We ran ωB97M-V//ωB97X-D3(BJ) on gaseous InMe2(NSi2H6) (name: (disilylamido)dimethylindium) and found that its ΔE_relax (cation, neutral geometry → cation geometry) is -0.73 eV. We ran ωB97M-V//ωB97X-D3(BJ) on gaseous MoCp2Me2 (name: bis(cyclopentadienyl)dimethylmolybdenum) and found that its ΔE_relax (cation, neutral geometry → cation geometry) is -0.27 eV. We ran ωB97M-V//ωB97X-D3(BJ) on gaseous In(NH3) (name: ammineindium) and found that its ΔE_relax (cation, neutral geometry → cation geometry) is -0.02 eV. We ran ωB97M-V//ωB97X-D3(BJ) on gaseous [MgBr2]2 (name: magnesium dibromide dimer) and found that its ΔE_relax (cation, neutral geometry → cation geometry) is -0.89 eV and its anion energy at the rearranged equilibrium geometry minus that at the neutral geometry is -1.11 eV. When gaseous SiH3(SMe) (name: (methanethiolato)silane) is calculated with ωB97M-V//ωB97X-D3(BJ), the ΔE_relax (cation, neutral geometry → cation geometry) is -0.25 eV. We ran ωB97M-V//ωB97X-D3(BJ) on gaseous SnCl2(NH2) (name: amidodichlorotin) and found that its ΔE_relax (cation, neutral geometry → cation geometry) is -0.93 eV and its ΔE for anion relaxation from the neutral equilibrium structure is -0.81 eV. When gaseous PH(tBu) (name: (tert-butyl)hydridophosphorus) is calculated with ωB97M-V//ωB97X-D3(BJ), the change in cation energy upon geometry optimization from the neutral structure (cation rearranges) is -1.72 eV and the ΔE for anion relaxation from the neutral equilibrium structure is -0.05 eV. When gaseous Cu(hfac) (name: (hexafluoroacetylacetonato)copper) is calculated with ωB97M-V//ωB97X-D3(BJ), the ΔE_relax (cation, neutral geometry → cation geometry) is -0.43 eV and the ΔE for anion relaxation from the neutral equilibrium structure is -0.50 eV. When gaseous CClI (name: chloroiodomethylene) is calculated with ωB97M-V//ωB97X-D3(BJ), the ΔE_relax (cation, neutral geometry → cation geometry) is -0.74 eV and the ΔE for anion relaxation from the neutral equilibrium structure is -0.32 eV. When gaseous B(OEt) (name: ethoxoboron) is calculated with ωB97M-V//ωB97X-D3(BJ), the ΔE_relax (cation, neutral geometry → cation geometry) is -0.33 eV. We ran ωB97M-V//ωB97X-D3(BJ) on gaseous InMe2(OH2) (name: aquadimethylindium) and found that its ΔE_relax (cation, neutral geometry → cation geometry) is -1.36 eV and its adiabatic minus vertical energy of the anion (relaxed anion is a loose complex of fragments) is -0.75 eV. We ran ωB97M-V//ωB97X-D3(BJ) on gaseous CrCp2 (name: bis(cyclopentadienyl)chromium) and found that its ΔE_relax (cation, neutral geometry → cation geometry) is -0.12 eV. We ran ωB97M-V//ωB97X-D3(BJ) on gaseous InH(OiPr) (name: hydrido(isopropoxo)indium) and found that its ΔE_relax (cation, neutral geometry → cation geometry) is -1.05 eV and its ΔE for anion relaxation from the neutral equilibrium structure is -0.52 eV. We ran ωB97M-V//ωB97X-D3(BJ) on gaseous GeCl2(NMe2) (name: dichloro(dimethylamido)germanium) (remark: spin-contaminated) and found that its ΔE_relax (cation, neutral geometry → cation geometry) is -0.96 eV. We ran ωB97M-V//ωB97X-D3(BJ) on gaseous SnH2Cl (name: chlorodihydridotin) and found that its ΔE_relax (cation, neutral geometry → cation geometry) is -0.97 eV and its ΔE for anion relaxation from the neutral equilibrium structure is -0.65 eV. We ran ωB97M-V//ωB97X-D3(BJ) on gaseous ZnMe(dmp) (name: (3-dimethylaminopropyl)(methyl)zinc) and found that its ΔE_relax (cation, neutral geometry → cation geometry) is -1.00 eV. We ran ωB97M-V//ωB97X-D3(BJ) on gaseous MoO2Cl(NEtMe) (name: chloro(ethylmethylamido)dioxomolybdenum) (remark: the ion is at best metastable) and found that its ΔE_relax (cation, neutral geometry → cation geometry) is -0.54 eV. When gaseous CF3CF2CH3 (name: 1,1,1,2,2-pentafluoropropane) is calculated with ωB97M-V//ωB97X-D3(BJ), the ΔE_relax (cation, neutral geometry → cation geometry) is -1.33 eV. When gaseous TeH(OMe) (name: hydrido(methoxo)tellurium) is calculated with ωB97M-V//ωB97X-D3(BJ), the ΔE_relax (cation, neutral geometry → cation geometry) is -0.32 eV. When gaseous Sb(SiMe3) (name: (trimethylsilyl)antimony) is calculated with ωB97M-V//ωB97X-D3(BJ), the change in cation energy upon geometry optimization from the neutral structure (cation rearranges) is -0.44 eV and the ΔE for anion relaxation from the neutral equilibrium structure is -0.11 eV. We ran ωB97M-V//ωB97X-D3(BJ) on gaseous mmp (name: 1-methoxy-2-methyl-2-propoxyl radical) and found that its change in cation energy upon geometry optimization from the neutral structure (cation rearranges) is -3.79 eV and its ΔE for anion relaxation from the neutral equilibrium structure is -0.14 eV. We ran ωB97M-V//ωB97X-D3(BJ) on gaseous CoCp(CO)2 (name: dicarbonyl(cyclopentadienyl)cobalt) and found that its ΔE_relax (cation, neutral geometry → cation geometry) is -0.51 eV. We ran ωB97M-V//ωB97X-D3(BJ) on gaseous LaH(vinyl)2 (name: hydridodivinyllanthanum) and found that its change in cation energy upon geometry optimization from the neutral structure (cation rearranges) is -3.60 eV and its ΔE for anion relaxation from the neutral equilibrium structure is -0.09 eV. We ran ωB97M-V//ωB97X-D3(BJ) on gaseous TiCl3(SMe) (name: trichloro(methanethiolato)titanium) and found that its ΔE_relax (cation, neutral geometry → cation geometry) is -0.48 eV and its ΔE for anion relaxation from the neutral equilibrium structure is -0.49 eV.